Simulation summary

| Crystal | Symmetry | Case | Theory | Result |
|---|---|---|---|---|
| ordered MgSb₀.₅As₁.₅ | No. 36 | at 2 GPa | DFT-HSE06 | first-shell Sb bond distance (max.) 2.627 angstrom; change in cell volume -3.667 % |
| Sc₅Sb₄S | No. 71 | uniaxial strain ∥ [010]: -2.4% | DFT-r2SCAN | first-shell Sb bond distance (max.) 2.956 angstrom; mean transverse normal strain 0.318 % |
| MgZnBiSbN₄ | No. 7 | under biaxial strain of +2% in the (001) plane | DFT-r2SCAN | first-shell Sb bond distance (max.) 2.022 angstrom; strain along the (001) plane normal -2.934 % |
| SbAlCl6 | C2/m | -0.5% biaxial strain in the (010) plane | HSE06+D3 | first-shell Sb bond distance (max.) 2.317 angstrom; strain along the (010) plane normal 0.917 % |
| ordered In₀.₈Ga₀.₂Sb₀.₄As₀.₆ | No. 8 | under biaxial strain of -1% in the (100) plane | DFT-r2SCAN | first-shell Sb bond distance (max.) 2.822 angstrom; strain along the (100) plane normal 0.683 % |
| Zn3Sb2 | C2/m | +2.4% biaxial strain in the (010) plane | DFT-r2SCAN | first-shell Sb bond distance (max.) 3.617 angstrom; strain along the (010) plane normal -1.037 % |
| Pb₃Sb₂O₈ | No. 12 | under biaxial strain of -3% in the (001) plane | r2SCAN+rVV10 | first-shell Sb bond distance (max.) 1.914 angstrom; strain along the (001) plane normal 4.192 % |
| In₅P₂Bi₂Sb | No. 5 | under biaxial strain of -1.5% in the (001) plane | DFT-r2SCAN | first-shell Sb bond distance (max.) 2.847 angstrom; strain along the (001) plane normal 1.327 % |
| Sb4As2TeS3 | Cm | -1.6% uniaxial strain along [010] | HSE06+D3 | first-shell Sb bond distance (max.) 2.815 angstrom; mean transverse normal strain 0.666 % |
| InGa4P4Sb | Imm2 | +2% biaxial strain in the (001) plane | DFT-HSE06 | first-shell Sb bond distance (max.) 2.728 angstrom; strain along the (001) plane normal -1.854 % |
| ordered Sr₂Mg₀.₅Zn₀.₅Sb₂ | No. 8 | under biaxial strain of -1.5% in the (001) plane | DFT-r2SCAN | first-shell Sb bond distance (max.) 3.422 angstrom; strain along the (001) plane normal 1.745 % |
| InGaAlSb3 | Cm | +1.5% uniaxial strain along [001] | DFT-HSE06 | first-shell Sb bond distance (max.) 2.837 angstrom; mean transverse normal strain -0.464 % |
| Pd₂CoNiSb₈ | No. 2 | - | DFT-r2SCAN | first-shell Sb bond distance (max.) 2.850 angstrom |
| In6N2P3Sb | Pm | +0.5% biaxial strain in the (010) plane | DFT-r2SCAN | first-shell Sb bond distance (max.) 2.781 angstrom; strain along the (010) plane normal -0.459 % |
| SbP₅ | No. 8 | under biaxial strain of -1.5% in the (001) plane | r2SCAN+D3(BJ) | first-shell Sb bond distance (max.) 2.898 angstrom; strain along the (001) plane normal 0.563 % |
| AgAu₅Sn₄Sb₄ | No. 2 | at 1 GPa | DFT-r2SCAN | first-shell Sb bond distance (max.) 3.128 angstrom; change in cell volume -1.425 % |